Computed values

## Bi2Te3 (bismuth(III) telluride), nanosheet, 2L, θ = 180°, Te atop Bi
RPBE+D3 results
computed band gap: 0.69 eV